At the PBEsol + Boltzmann transport with a constant mean free path level, rock-salt NiH (r2SCAN-relaxed structure) (remark: the same calculation in r2SCAN missed its lab check) shows an apparent carrier density from the size of the mean Hall coefficient at 295 K of 25.3 ×10²² cm⁻³ and a Hall mobility at 295 K per nm of mean free path of 0.356 cm²/(V s).
At the optB88-vdW//r²SCAN+rVV10 level, the reaction O-H* + Ru(chd)(CO)3 → O-Ru(CO)3(chd·H)* (Ru(chd)(CO)3 = tricarbonyl(1,3-cyclohexadiene)ruthenium) at a full inhibitor layer of acetic acid (bound by AcOH + OH* → C2H3O2* + H2O; 3.4 per nm²), less one molecule per cell, on a-SiO2 (4.1 OH/nm²) (1.45 nm² surface unit cell) (remark: not checked against measurements; an unconfirmed saddle; one patch of a glass that a learned potential made; the slab has a lower form) shows a transition-state energy (relative to the separated reactants) of 0.54 eV, an activation barrier (from the adsorbed state) of 1.40 eV and a shift of the transition-state energy by the inhibitor (inhibited less uninhibited surface, each at its best site) of 0.88 eV.
At the RPBE//rev-vdW-DF2 level, CH3NH dissociation into CH3 and NH on the Ni-terminated (100) surface of δ-Ni2Si (lattice axes b < a < c) shows an activation barrier from the adsorbed reactant of 1.80 eV.
At the r²SCAN+rVV10 level, the reaction N-H* + RuCp2 → N-Ru(C5H5)* + CpH (RuCp2 = bis(cyclopentadienyl)ruthenium) at a full inhibitor layer of acetylacetone (enol) (bound by Hacac + NH2* → C5H7O2* + NH3; 3.4 per nm²), less one molecule per cell, on amorphous Si3N4 with 4.3 NH2 and 4.3 NH per nm² (1.16 nm² cell) (remark: one patch of a glass that a learned potential made; the slab has a lower form) shows a Bader charge of the reacting N atom at the transition state of -1.54 e, a Bader charge of the reacting H atom at the transition state of 0.07 e, a Bader charge of the reacting Ru atom at the transition state of 0.78 e and a Bader charge of the reacting C atom at the transition state of -0.14 e.
According to DFT-PBEsol, Pd6 cluster on Ru(0001) (lowest-lying isomer found, unreacted with the support) (remark: the same calculation in r2SCAN+rVV10 missed its lab check; a larger cell may hold a lower, longer shape) has a binding energy per atom against isolated adatoms (positive if bound) of 0.39 eV, an energy to detach one atom as an isolated adatom of 0.63 eV, an energy per atom relative to the bulk metal of -0.05 eV, a binding energy per atom against free atoms (positive if bound) of 4.50 eV, an energy to split into adsorbed clusters of 4 and 2 atoms of 0.94 eV and an energy to split into adsorbed clusters of 3 and 3 atoms of 0.91 eV.
According to ωB97M-V//ωB97X-D3(BJ), gaseous FeH2 (name: iron dihydride) has a Fe 3d share of the extra electron's orbital in the relaxed anion of 61 %, a Fe 4s share of the extra electron's orbital in the relaxed anion of 36 % and a root-mean-square radius of the extra electron's orbital in the relaxed anion of 1.6 Å.
At the r²SCAN+rVV10 level, a surface Hf atom (bonded to 6 O, and to S of the adsorbate; 1.0 Å below the adsorbate-free surface's top heavy atom) beside reacted EtSH (split into C2H5S (on Hf) and H (on O)) on bare, unpassivated (001) surface of the monoclinic polymorph of HfO2 (surface concentration Γ = 0.95 nm⁻²) (remark: the surface is metastable, as it has a lower form; other products may be lower) shows a shortest bond length Hf-O of 1.96 Å, a longest bond length Hf-O of 2.71 Å and a bond length Hf-S (to the adsorbate) of 2.71 Å.
At the RPBE on r²SCAN+rVV10 geometries level, single Li atom on freestanding 1T-PtS2 monolayer with one S vacancy in the top S layer (remark: the same calculation in r2SCAN+rVV10 missed its lab check) shows a binding energy (at its deepest site, against the free atom, positive if bound) of 2.51 eV, an energy relative to the free atom (at the transition state for passing through) of -0.49 eV, an energy relative to an adatom on the pristine sheet (at its deepest site) of -0.67 eV and an energy relative to an adatom on the pristine sheet (at the transition state for passing through) of 1.35 eV.